First-principles data

Formula & Symmetry & Method & Remark & Result \\
\hline
Gd(SO$_4$)(OH) & #14 & r2SCAN shifted to the HSE06 gap & - & static refractive index n(0) 1.69; high-frequency dielectric constant 2.85; index of refraction n for 589 nm light 1.70; Δn (long-wavelength limit) 0.017; birefringence at 589 nm 0.018; Abbe value 92 \\
ThCuAsO & #129 & r2SCAN & metallic, and in good metals electrons carry most of the heat & ratio of bulk modulus to shear modulus 1.94; speed of sound (longitudinal) 4.83 km s⁻¹; transverse sound velocity 2.67 km s⁻¹; average sound velocity 2.98 km s⁻¹; T$_D$ 348 K; minimum lattice contribution to the thermal conductivity 0.87 W/m-K \\
CoNiP2 & Pmc21 & r2SCAN & - & D(E$_F$) 0.47 per eV per atom \\
Ba$_2$SrSnO & #74 & r2SCAN+rVV10 & metallic, and in good metals electrons carry most of the heat & ratio of bulk modulus to shear modulus 1.49; speed of sound (longitudinal) 3.94 km s⁻¹; transverse sound velocity 2.34 km s⁻¹; average sound velocity 2.59 km s⁻¹; T$_D$ 247 K; minimum lattice contribution to the thermal conductivity 0.49 W/m-K \\
ZrTa$_2$N & #129 & r2SCAN & - & Zr 4d partial density of states at the Fermi level per eV per Zr atom 0.56; Ta 5d partial density of states at the Fermi level per eV per Ta atom 0.75; N 2p partial density of states at the Fermi level per eV per N atom 0.076 \\
Ta$_2$OsB$_2$ & #128 & r2SCAN & metallic, and in good metals electrons carry most of the heat & ratio of bulk modulus to shear modulus 1.78; speed of sound (longitudinal) 5.92 km s⁻¹; transverse sound velocity 3.36 km s⁻¹; average sound velocity 3.73 km s⁻¹; T$_D$ 488 K; minimum lattice contribution to the thermal conductivity 1.4 W/m-K \\
LaZrAl$_4$ & #216 & r2SCAN & - & unscreened Drude ħω_p 2.69 eV; ħω of the lowest plasmon 14.36 eV; fraction of incident sunlight absorbed by an opaque specimen 40 %; daylight transmittance of a 10 nm film 15 %; average interband contribution to Im(ε) in the 800–2500 nm range 39 \\
C10H14MgN4O8 & P-1 & r2SCAN+rVV10 & - & electron effective mass along a direction 6° from [001] 2.1 m0; electron effective mass m$_e$* at 6° from a 3.9 m0; conduction-band effective mass 2° off the ac-plane normal 40 m0 \\
Ta6NiRu5 & Immm & r2SCAN & - & Ta 5d partial density of states at the Fermi level per eV per Ta atom 0.85; Ni 3d partial density of states at the Fermi level per eV per Ni atom 0.66; Ru 4d partial density of states at the Fermi level per eV per Ru atom 0.57 \\
CsRbGeOSe$_2$ & #2 & r2SCAN+rVV10 shifted to the HSE06 gap & - & real part of the refractive index at 589 nm with the electric field 33° off the a axis 1.84; refractive index (589 nm, 42° from c) 1.93; principal refractive index at 589 nm (36° from b) 2.17 \\
LiNiGaF6 & P42nm & HSE06 & - & maximum absolute local magnetic moment on Ni (atomic-sphere integration) 1.77 Bohr magnetons \\
LaFe2Al2B & P4/mmm & r2SCAN & - & max. atomic-sphere spin moment m$_s$ 1.91 Bohr magnetons; altermagnetic stabilisation energy, min E$_{other}$ − min E$_{AM}$ -90 meV per magnetic atom \\
Mn$_7$CrO$_{16}$ & #10 & r2SCAN+U & - & effective mass of electrons 8.20 m0 \\
Cu$_2$VSe$_4$ & #111 & r2SCAN+rVV10 & - & average Bader volume of Cu 14.3 Å³; average Bader volume of V 10.1 Å³; average Bader volume of Se 30.6 Å³ \\
ScNi₃CuB & P6/mmm & r2SCAN & - & imaginary part of the dielectric constant due to interband transitions at 3 eV 13; imaginary part of the dielectric constant due to interband transitions at 5 eV 7.6 \\
RbCuMgTe$_2$ & #67 & r2SCAN+rVV10 & - & effective mass of electrons 0.44 m0 \\
Sc$_3$Co$_2$Ru & #123 & r2SCAN & - & bare plasma frequency ω$_{pl}$ 3.54 eV; root-mean-square Fermi velocity 4.33 ×10⁵ m/s; resistivity–mean free path product (ρλ) 18.7 ×10⁻¹⁶ Ω m²; lowest plasma frequency ω$_p$ 2.60 eV; maximum plasma frequency 3.93 eV; product of bulk resistivity and mean free path (ρ$_{0λ}$) along the optimal axis 15.7 ×10⁻¹⁶ Ω m² \\
MnFe6Ga6 & Immm & r2SCAN & - & ΔE$_f$ -0.15 eV/atom \\
NaPtPaS$_3$ & #63 & r2SCAN & - & 5d-projected electron count per Pt site in the occupied bands 8.8; centre of gravity of the occupied Pt 5d states with respect to the top of the valence band -3.13 eV; 6d-projected electron count per Pa site in the occupied bands 2.9; 5f-projected electron count per Pa site in the occupied bands 1.7; centre of gravity of the occupied Pa 5f states with respect to the top of the valence band -1.86 eV; 3p-projected electron count per S site in the occupied bands 4.5 \\
RuBe2 & P63/mmc & r2SCAN & - & atomic volume 9.5 Å³/atom \\
Cs$_3$TlCe$_2$Te$_6$ & #12 & r2SCAN+rVV10 & - & electron effective mass for density of states calculations 28 m0; CB effective density of states at room temperature 3.8e+21 cm^-3; E$_{CB2}$ − E$_{CB1}$ 0.00 eV; hole effective mass 2.9 m0; effective hole mass for density of states calculations 5.4 m0; effective density of states for holes at room temperature 3.2e+20 cm^-3 \\
WMoTe3Se & P-6m2 & r2SCAN+rVV10 & - & average net Bader charge per W atom 0.71 e; average net Bader charge per Mo atom 0.88 e; average net Bader charge per Te atom -0.34 e; average net Bader charge per Se atom -0.57 e \\
CsPmTiSe$_4$ & #11 & r2SCAN+rVV10 & - & ΔE$_f$ -1.71 eV/atom \\
Cu$_3$AgAu$_4$ & #51 & r2SCAN & - & average net Bader charge per Cu atom 0.36 e; average net Bader charge per Ag atom 0.21 e; average net Bader charge per Au atom -0.32 e \\